DFT results

hybrid DFT (HSE06) gives a H interstitial defect (Hᵢ) in ordered InAs₀.₈₇₅P₀.₁₂₅ (F4̄3m, No. 216) a charge-state transition level (1+/0) referenced to the VBM of 0.53 eV and a charge-state transition level (1+/0) under the CBM of 0.00 eV. hybrid DFT (HSE06) predicts that S on the Zn site (SZn) in ordered ZnTe₀.₈S₀.₂ (Imm2, No. 44) (at (0, 0, 0), Wyckoff 2a) (remark: further charges may be stable) has a charge-state transition level (0/2-) referenced to the VBM of 1.19 eV and a charge-state transition level (0/2-) under the CBM of 0.77 eV. DD-RSH-CAM gives a substitutional O impurity at the F site (OF) in alpha-aluminum fluoride a charge-state transition level (1+/0) referenced to the VBM of 5.41 eV, a charge-state transition level (1+/0) under the CBM of 10.22 eV, a charge-state transition level (0/1-) referenced to the VBM of 9.00 eV and a charge-state transition level (0/1-) under the CBM of 6.63 eV. r²SCAN with HSE06 band edges predicts that a substitutional F impurity at the S site (FS) in ZnBe₂S₃ (Fdd2, No. 43) (at (0.02, 0.42, 0.62) on the 16b Wyckoff position) has a charge-state transition level (1+/1-) referenced to the VBM of 2.69 eV and a charge-state transition level (1+/1-) under the CBM of 1.41 eV. hybrid DFT (HSE06) gives a substitutional P impurity at the Se site (PSe) in AlSiSe₃ (P3̄1m, No. 162) a charge-state transition level (1+/0) referenced to the VBM of 0.45 eV, a charge-state transition level (1+/0) under the CBM of 2.06 eV, a charge-state transition level (0/1-) referenced to the VBM of 0.93 eV and a charge-state transition level (0/1-) under the CBM of 1.58 eV. hybrid DFT (HSE06) predicts that a substitutional Cl impurity at the O site (ClO) in NASICON-type NaSn₂(PO₄)₃ (R3̄c, No. 167) (crystallographic site 36f, atomic coordinates (0.02, 0.19, 0.91)) has a charge-state transition level (1+/1-) referenced to the VBM of 4.03 eV and a charge-state transition level (1+/1-) under the CBM of 1.33 eV. r²SCAN+rVV10 with HSE06 band edges gives V on Dy's site in Cs3Tb2DyS6 (C2/m) (remark: 4f levels left out) a charge-state transition level (2+/1+) referenced to the VBM of 0.32 eV, a charge-state transition level (2+/1+) under the CBM of 2.68 eV, a charge-state transition level (1+/0) referenced to the VBM of 0.86 eV, a charge-state transition level (1+/0) under the CBM of 2.13 eV, a charge-state transition level (0/1-) referenced to the VBM of 1.97 eV and a charge-state transition level (0/1-) under the CBM of 1.02 eV. r²SCAN+rVV10 with HSE06 band edges predicts that interstitial Se in TeSe2 (R-3m) has a charge-state transition level (2+/1+) referenced to the VBM of 0.40 eV, a charge-state transition level (2+/1+) under the CBM of 0.00 eV, a charge-state transition level (1+/0) referenced to the VBM of 0.41 eV and a charge-state transition level (1+/0) under the CBM of 0.00 eV.